First-principles data

At the r2SCAN+rVV10 level, a shorted parallel-plate capacitor made of (0001)-oriented WZ Al0.67Sc0.33N and (001)-oriented, aluminum-terminated IrAl electrodes (8 cation planes thick, ordered alloy with zigzag chains of the rarer cation, CsCl-type IrAl strained to fit the film, abrupt single-domain model, at the interface that the polarization points away from) (remark: not checked against measurements; the electrode is strained by up to 5.7%) shows an areal density of Al(film)–Al(electrode) contacts of 4.8 per nm², a shortest Al(film)–Al(electrode) distance of 2.82 Å and a mean contact length d_mean between the film's aluminum and the electrode's aluminum of 2.84 Å.